First-principles data

When CaPd2As2 (I4/mmm) is measured, the band gap is 0 eV (ThCr2Si2 type, collapsed tetragonal, a metal, no gap). According to rSCAN, CaPd2As2 (space group I4/mmm) has a calculated VBM–CBM gap of 0.00 eV.
At the PBE level, a two-dimensional structure of SnHgTeSe (uniaxial ΔL/L0 = +0.75% along the in-plane direction orthogonal to a shortest lattice vector) shows an in-plane transverse strain of -0.238 %.
According to optB88-vdW, a two-dimensional structure of PdPtSe2S2 (+2.25% uniaxial strain along the shortest lattice vector) has a lowest ω_opt(Γ) (< 0 if imaginary) of 88.28 cm^-1.
At the revPBE level, LaYAl2O6 (space group P4/mmm, tetragonal) shows a me* of 0.51 m_0.
At the PBE level, ZrPtGe2 (space group Pmn2_1, orthorhombic) ([010]–[100] shear strain: +1.5%) shows a nearest-neighbor distance averaged over all atoms of 2.599 Å, a minimum first-shell coordination distance d_min of Ge of 2.542 Å and a maximum first-shell bond length around germanium of 3.274 Å.
According to PBEsol, ordered Ga0.25Al0.75N (space group P-43m, cubic) (ε_biax = -0.8% in the (001) plane) has a cell volume per atom of 10.6 Å^3/atom.
According to PBEsol, MnFe2Ni9 (space group P4/mmm) (+0.5% biaxial strain in the (001) plane) has an out-of-plane strain normal to (001) of -0.576 %.
Experiment gives Ba2SnO4 (I4/mmm) a density of 6.4 g/cm³ (nanostructure, experimental, nanocrystalline powder, hydrostatic in toluene). Experiment gives unstrained Ba2SnO4 (I4/mmm) a = 4.13, c = 13.27 Å. At the PBEsol level, Ruddlesden-Popper Ba2SnO4 (space group I4/mmm, tetragonal) (ε_biax = -1.5% in the (110) plane) shows a cell length a of 4.146 Å, a unit-cell edge length c of 12.96 Å, a theoretical density of 6.817 g/cc, a nearest-neighbor distance averaged over all atoms of 2.197 Å, a minimum first-shell coordination distance d_min of Sn of 2.055 Å and a maximum first-shell bond length around tin of 2.073 Å.